Simulation summary

crystal  space group  functional  result
potassium iridium oxide (K4IrO6)  R-3c  r2SCAN meta-GGA  main component V_zz of the EFG tensor at O -7.39 ×10²¹ V/m²; O-site field-gradient asymmetry parameter 0.58; O NQCC (absolute value) 4.57 MHz; highest-frequency O NQR line 1.30 MHz
Cs4YI7  C2/m  r²SCAN+rVV10  main component V_zz of the EFG tensor at Y 7.91 ×10²¹ V/m²; Y-site field-gradient asymmetry parameter 0.47
calcium gallium bismuth arsenide (Ca2GaBiAs)  P21/m  r²SCAN+rVV10  main component V_zz of the EFG tensor at Ga -4.98 ×10²¹ V/m²; Ga-site field-gradient asymmetry parameter 0.22; Ga NQCC (absolute value) 20.6 MHz; highest-frequency Ga NQR line 10.4 MHz; main component V_zz of the EFG tensor at Bi -35.6 ×10²¹ V/m²; Bi-site field-gradient asymmetry parameter 0.25
C12H9MnO3S  P21/m  r²SCAN+rVV10  main component V_zz of the EFG tensor at Mn 8.22 ×10²¹ V/m²; Mn-site field-gradient asymmetry parameter 0.68; Mn NQCC (absolute value) 65.6 MHz; highest-frequency Mn NQR line 18.3 MHz; main component V_zz of the EFG tensor at S 14.8 ×10²¹ V/m²; S-site field-gradient asymmetry parameter 0.10
ordered YTe0.75S0.25  Cmmm  r²SCAN+rVV10  main component V_zz of the EFG tensor at S -0.86 ×10²¹ V/m²; S-site field-gradient asymmetry parameter 0.41; S NQCC (absolute value) 1.44 MHz; highest-frequency S NQR line 0.741 MHz
Ni-Ag-Sn compound NiAgSn6  R-3  r2SCAN meta-GGA  main component V_zz of the EFG tensor at Ni -1.01 ×10²¹ V/m²; Ni-site field-gradient asymmetry parameter 0.00; Ni NQCC (absolute value) 3.94 MHz; highest-frequency Ni NQR line 1.97 MHz; main component V_zz of the EFG tensor at Ag 2.41 ×10²¹ V/m²; Ag-site field-gradient asymmetry parameter 0.00
Y-Au-Al compound Y3Au4Al2  C2/m  r2SCAN meta-GGA  main component V_zz of the EFG tensor at Al 3.17 ×10²¹ V/m²; Al-site field-gradient asymmetry parameter 0.41; Al NQCC (absolute value) 11.2 MHz; highest-frequency Al NQR line 3.27 MHz
Ca-Sc-Ag compound CaScAg2  P4/mmm  r2SCAN meta-GGA  main component V_zz of the EFG tensor at Ca -1.95 ×10²¹ V/m²; Ca-site field-gradient asymmetry parameter 0.00; Ca NQCC (absolute value) 1.92 MHz; highest-frequency Ca NQR line 0.411 MHz; main component V_zz of the EFG tensor at Sc 0.96 ×10²¹ V/m²; Sc-site field-gradient asymmetry parameter 0.00
Mg-Pd-Bi compound Mg2Pd8Bi  C2/m  r2SCAN meta-GGA  main component V_zz of the EFG tensor at Mg -0.41 ×10²¹ V/m²; Mg-site field-gradient asymmetry parameter 0.46; Mg NQCC (absolute value) 1.95 MHz; highest-frequency Mg NQR line 0.563 MHz; main component V_zz of the EFG tensor at Bi -21.1 ×10²¹ V/m²; Bi-site field-gradient asymmetry parameter 0.12
magnesium platinum gallium silicide (Mg4Pt2GaSi)  P-6m2  r2SCAN meta-GGA  main component V_zz of the EFG tensor at Ga 16.8 ×10²¹ V/m²; Ga-site field-gradient asymmetry parameter 0.00; Ga NQCC (absolute value) 69.4 MHz; highest-frequency Ga NQR line 34.7 MHz; main component V_zz of the EFG tensor at Si 5.31 ×10²¹ V/m²; Si-site field-gradient asymmetry parameter 0.00
lithium plutonium iodide (Li2PuI6)  P-31m  r²SCAN+rVV10  main component V_zz of the EFG tensor at Li 0.00 ×10²¹ V/m²; main component V_zz of the EFG tensor at I 13.4 ×10²¹ V/m²; I-site field-gradient asymmetry parameter 0.03; I NQCC (absolute value) 224 MHz; highest-frequency I NQR line 67.1 MHz
CS3Zr3  P21/m  r2SCAN meta-GGA  main component V_zz of the EFG tensor at C 0.12 ×10²¹ V/m²; C-site field-gradient asymmetry parameter 0.35
potassium manganese chromium selenide (K2MnCr2Se6)  C2/m  r²SCAN+rVV10  main component V_zz of the EFG tensor at K -2.41 ×10²¹ V/m²; K-site field-gradient asymmetry parameter 0.05; K NQCC (absolute value) 3.51 MHz; highest-frequency K NQR line 1.76 MHz; main component V_zz of the EFG tensor at Mn 0.80 ×10²¹ V/m²; Mn-site field-gradient asymmetry parameter 0.44
La3BiNTe  P21/m  r²SCAN+rVV10  main component V_zz of the EFG tensor at Bi 25.0 ×10²¹ V/m²; Bi-site field-gradient asymmetry parameter 0.21; Bi NQCC (absolute value) 255 MHz; highest-frequency Bi NQR line 42.3 MHz; main component V_zz of the EFG tensor at N -1.11 ×10²¹ V/m²; N-site field-gradient asymmetry parameter 0.38
LaNiCu  Pmma  r2SCAN meta-GGA  main component V_zz of the EFG tensor at La -3.46 ×10²¹ V/m²; La-site field-gradient asymmetry parameter 0.01; La NQCC (absolute value) 17.2 MHz; highest-frequency La NQR line 3.69 MHz; main component V_zz of the EFG tensor at Ni 3.21 ×10²¹ V/m²; Ni-site field-gradient asymmetry parameter 0.00
Y2ScInS6  R3  r2SCAN meta-GGA  main component V_zz of the EFG tensor at Sc -0.025 ×10²¹ V/m²; Sc-site field-gradient asymmetry parameter 0.00; Sc NQCC (absolute value) 0.131 MHz; highest-frequency Sc NQR line 0.028 MHz; main component V_zz of the EFG tensor at In 1.86 ×10²¹ V/m²; In-site field-gradient asymmetry parameter 0.00
cesium yttrium protactinium sulfide (Cs2YPaS4)  P2/m  r²SCAN+rVV10  main component V_zz of the EFG tensor at Y 1.97 ×10²¹ V/m²; Y-site field-gradient asymmetry parameter 0.16
scandium cobalt arsenide (Sc5Co2As)  I4/mcm  r2SCAN meta-GGA  main component V_zz of the EFG tensor at Co 2.30 ×10²¹ V/m²; Co-site field-gradient asymmetry parameter 0.85; Co NQCC (absolute value) 23.3 MHz; highest-frequency Co NQR line 4.61 MHz; main component V_zz of the EFG tensor at As 5.94 ×10²¹ V/m²; As-site field-gradient asymmetry parameter 0.00
GeSiZr  Cmcm  r2SCAN meta-GGA  main component V_zz of the EFG tensor at Zr -1.10 ×10²¹ V/m²; Zr-site field-gradient asymmetry parameter 0.28; Zr NQCC (absolute value) 4.67 MHz; highest-frequency Zr NQR line 1.38 MHz; main component V_zz of the EFG tensor at Ge -12.3 ×10²¹ V/m²; Ge-site field-gradient asymmetry parameter 0.01
Sr2Pt3AgAs4  P-4m2  r2SCAN meta-GGA  main component V_zz of the EFG tensor at Sr -0.79 ×10²¹ V/m²; Sr-site field-gradient asymmetry parameter 0.29; Sr NQCC (absolute value) 5.82 MHz; highest-frequency Sr NQR line 0.963 MHz; main component V_zz of the EFG tensor at Ag 0.20 ×10²¹ V/m²; Ag-site field-gradient asymmetry parameter 0.00
CeKSSe  R3m  r²SCAN+rVV10  main component V_zz of the EFG tensor at S 0.45 ×10²¹ V/m²; S-site field-gradient asymmetry parameter 0.00; S NQCC (absolute value) 0.760 MHz; highest-frequency S NQR line 0.380 MHz
Gd3MgAlS7  P63  r2SCAN meta-GGA  main component V_zz of the EFG tensor at Gd -11.2 ×10²¹ V/m²; Gd-site field-gradient asymmetry parameter 0.25; Gd NQCC (absolute value) 343 MHz; highest-frequency Gd NQR line 173 MHz; main component V_zz of the EFG tensor at Mg -0.093 ×10²¹ V/m²; Mg-site field-gradient asymmetry parameter 0.01
bismuth gallium chromium oxide (BiGaCrO6)  P42nm  r2SCAN meta-GGA  main component V_zz of the EFG tensor at Bi 15.6 ×10²¹ V/m²; Bi-site field-gradient asymmetry parameter 0.14; Bi NQCC (absolute value) 159 MHz; highest-frequency Bi NQR line 26.5 MHz; main component V_zz of the EFG tensor at Ga 2.62 ×10²¹ V/m²; Ga-site field-gradient asymmetry parameter 0.14
α-NaFeO2-type BiKSe2  -  r²SCAN+rVV10  main component V_zz of the EFG tensor at K -1.25 ×10²¹ V/m²; K-site field-gradient asymmetry parameter 0.00; K NQCC (absolute value) 1.83 MHz; highest-frequency K NQR line 0.913 MHz; main component V_zz of the EFG tensor at Bi 1.57 ×10²¹ V/m²; Bi-site field-gradient asymmetry parameter 0.00
Mg-Ga-Sn compound Mg3GaSn2  Cmmm  r2SCAN meta-GGA  main component V_zz of the EFG tensor at Ga 4.05 ×10²¹ V/m²; Ga-site field-gradient asymmetry parameter 0.63; Ga NQCC (absolute value) 16.7 MHz; highest-frequency Ga NQR line 8.91 MHz; main component V_zz of the EFG tensor at Sn 11.4 ×10²¹ V/m²; Sn-site field-gradient asymmetry parameter 0.10
Ba-Rh-Zn compound BaRhZn3  Pm-3m  r2SCAN meta-GGA  main component V_zz of the EFG tensor at Ba 0.00 ×10²¹ V/m²; main component V_zz of the EFG tensor at Rh 0.00 ×10²¹ V/m²; main component V_zz of the EFG tensor at Zn -12.4 ×10²¹ V/m²; Zn-site field-gradient asymmetry parameter 0.00; Zn NQCC (absolute value) 36.6 MHz; highest-frequency Zn NQR line 11.0 MHz
Gd2S2Te  P-3m1  r²SCAN+rVV10  main component V_zz of the EFG tensor at Gd 4.73 ×10²¹ V/m²; Gd-site field-gradient asymmetry parameter 0.01; Gd NQCC (absolute value) 145 MHz; highest-frequency Gd NQR line 72.7 MHz; main component V_zz of the EFG tensor at Te -1.36 ×10²¹ V/m²; Te-site field-gradient asymmetry parameter 0.02
La-Ir-Cu-In compound LaIrCuIn5  Imm2  r2SCAN meta-GGA  main component V_zz of the EFG tensor at La 14.0 ×10²¹ V/m²; La-site field-gradient asymmetry parameter 0.04; La NQCC (absolute value) 69.6 MHz; highest-frequency La NQR line 14.9 MHz; main component V_zz of the EFG tensor at Cu 1.53 ×10²¹ V/m²; Cu-site field-gradient asymmetry parameter 0.39
6H-B phase of Ba3NiO9Sb2  -  r²SCAN+U  main component V_zz of the EFG tensor at Ni 0.59 ×10²¹ V/m²; Ni-site field-gradient asymmetry parameter 0.02; Ni NQCC (absolute value) 2.30 MHz; highest-frequency Ni NQR line 1.15 MHz
manganite (HMnO2)  -  r²SCAN+U  main component V_zz of the EFG tensor at Mn 1.90 ×10²¹ V/m²; Mn-site field-gradient asymmetry parameter 0.38; Mn NQCC (absolute value) 15.2 MHz; highest-frequency Mn NQR line 4.43 MHz; main component V_zz of the EFG tensor at H 2.34 ×10²¹ V/m²; H-site field-gradient asymmetry parameter 0.01
AsHLiY  P4/nmm  r2SCAN meta-GGA  main component V_zz of the EFG tensor at Li -0.063 ×10²¹ V/m²; Li-site field-gradient asymmetry parameter 0.00; Li NQCC (absolute value) 0.061 MHz; highest-frequency Li NQR line 0.031 MHz; main component V_zz of the EFG tensor at Y 5.73 ×10²¹ V/m²; Y-site field-gradient asymmetry parameter 0.00
potassium lanthanum plutonium oxide (K4La3PuO8)  R-3m  r²SCAN+U  main component V_zz of the EFG tensor at La 19.1 ×10²¹ V/m²; La-site field-gradient asymmetry parameter 0.11; La NQCC (absolute value) 95.0 MHz; highest-frequency La NQR line 20.3 MHz